Within r²SCAN, Sc2CuSi3 (space group P6/mmm) is found to have a density of 3.99 g/cm³, an energy above competing phases of 30 meV/atom, a cohesive energy of 4.96 eV/atom and a states at Fermi level of 0.35 per eV per atom.
Pt2SbSe2 (space group No. 194) was studied in r²SCAN, where its density equals 10.61 g/cm³, its cohesive energy equals 4.13 eV/atom and its states at Fermi level equals 0.352 per eV per atom.
Within r²SCAN+rVV10, TiNa4S4 (space group No. 137) (no spin) is found to have a density of 2.20 g/cm³ and a cohesive energy of 3.86 eV/atom.
HSQ (space group No. 148) was studied in r²SCAN+D4, where its density equals 2.06 g/cm³ and its energy above competing phases equals 34 meV/atom. Experimentally, it has a density of 1.88 g/cm³ (293 K).
Within r²SCAN, Li2Mg3Ge2 (space group Ibam) is found to have a density of 2.91 g/cm³, an energy above competing phases of 19 meV/atom and a cohesive energy of 2.64 eV/atom.
Rh3YB2 (space group No. 191) was studied in r²SCAN, where its density equals 8.87 g/cm³, its energy above competing phases equals 2 meV/atom, its cohesive energy equals 6.24 eV/atom and its states at Fermi level equals 0.36 per eV per atom.
Within r²SCAN+rVV10, Fe2CdS4 (space group No. 82) is found to have a density of 3.81 g/cm³, an energy above competing phases of 58 meV/atom and a cohesive energy of 3.92 eV/atom.
Within r²SCAN+rVV10, Tl2PbO2 (space group Cmcm) is found to have a density of 9.65 g/cm³ and a cohesive energy of 3.60 eV/atom.
Within PBE, SrHBr (space group P63/mmc) is found to have a density of 4.10 g/cm³, an energy above competing phases of 54 meV/atom and a cohesive energy of 3.09 eV/atom. In the lab, SrHBr (PbClF type, P4/nmm) shows a density of 4.22 g/cm³ (298 K).
CaCs2F4 (space group No. 139) was studied in r²SCAN, where its density equals 4.23 g/cm³, its energy above competing phases equals -2 meV/atom and its cohesive energy equals 4.49 eV/atom.
LiK2AsS4 (space group No. 121) was studied in r²SCAN+rVV10, where its density equals 2.57 g/cm³, its energy above competing phases equals 12 meV/atom and its cohesive energy equals 3.38 eV/atom.
Within r²SCAN, Ti3NiN4 (space group No. 221) is found to have a density of 5.77 g/cm³, a cohesive energy of 6.20 eV/atom and a states at Fermi level of 0.23 per eV per atom.